Ni2PtTi2(100) surface (P4/mbm) (6.7 Å film) was studied in HSE06, where its electron work function equals 3.8 eV. AlNi4(001) surface (I4/m) (7.1 Å film) was studied in r2SCAN+rVV10, where its electron work function equals 4.9 eV.